Calculated properties

Within r²SCAN+rVV10, Ti3S5O (P31m) (remark: doubtful: it includes the strain energy of another functional's geometry) is found to have an energy of mixing from TiS2 and TiO2 in the P-3m1 structure of 21.40 meV/atom. Within SCAN+rVV10, Ba$_{4}$O$_{5}$Pb (#79) (under biaxial strain of +2% in the (001) plane) is found to have a volume of 21 Å³/atom.